{"compound": "InGaP2", "space_group": "Pmm2, No. 25", "method": "PET-OMat-S (machine-learned potential)", "remark": "doubtful: the cell is unstable against strain in DFT", "polycrystalline shear modulus in the Voigt-Reuss-Hill approximation [GPa]": 20.93, "VRH-averaged elastic modulus E [GPa]": 56.20, "Poisson's ratio (Voigt–Reuss–Hill average)": 0.342, "v_L (polycrystal) [km/s]": 4.061, "transverse sound velocity v_t of the polycrystalline aggregate [km/s]": 1.988, "Debye temperature derived from elastic moduli [K]": 247.8}
{"compound": "LiBaTeF", "space_group": "P4/nmm", "method": "HSE06", "density ρ [g/cm3]": 4.891, "average nearest-neighbor distance [angstrom]": 2.729, "lattice constant a [angstrom]": 4.496, "c [angstrom]": 9.771, "⟨d⟩ from the Li site to its 8 NNs [angstrom]": 2.984}
{"compound": "Zr2TiS4Se2", "space_group": "P3m1, No. 156", "system": "+3% [11-20] uniaxial strain", "method": "r2SCAN+D3(BJ)", "computed E_gap [eV]": 0.21}
{"compound": "V4N", "space_group": "Pm-3m, No. 221", "system": "at the lattice parameters of Mn4N", "method": "WC", "density of states within about 0.2 eV of the Fermi energy [states/eV per atom]": 1.040}
{"compound": "TiRu5CoAl5", "space_group": "I-4m2, No. 119", "method": "PBEsol", "wavenumber of the lowest-lying optical phonon at the Brillouin zone centre (negative if imaginary) [cm-1]": 129.2}
{"compound": "Ca3PtCu", "space_group": "P21/m, No. 11", "method": "r2SCAN", "computed E_gap [eV]": 0.00}
{"compound": "Ag2B2SSe3", "space_group": "C2, No. 5", "system": "C2-type order, 33% pairs of dissimilar atoms", "method": "r2SCAN", "CBM effective mass [m_0]": 0.32}
{"compound": "C5As4", "space_group": "R3c, No. 161", "system": "at 2 GPa", "method": "AK13", "computed E_gap [eV]": 0.00}
{"compound": "L12 FePd3", "space_group": "Pm-3m, No. 221", "system": "at 2.5 GPa", "lab value": "FePd3 (Pm-3m) at ambient pressure: band gap 0 eV (a metal, no gap)", "method": "HSEsol", "computed E_gap [eV]": 0.00}
{"compound": "CH4N2Se", "space_group": "P4/nmm", "system": "at 1 GPa", "method": "M08-SO", "computed direct gap E_g,dir [eV]": 6.943}
{"compound": "OsReO6", "system": "sheet, +0.8% biaxial strain in its plane", "method": "r2SCAN", "density of states within about 0.2 eV of the Fermi energy [states/eV per atom]": 0.276, "DOS spin polarization near E_F [%]": 28.13, "maximum spin magnetic moment on a single atom [μ_B]": 0.680, "mean normal membrane stress (tension positive) [N/m]": 2.777}
{"compound": "BaPtIrGe2", "space_group": "I-4m2", "method": "r2SCAN", "ΔH_f [eV atom⁻¹]": -0.73}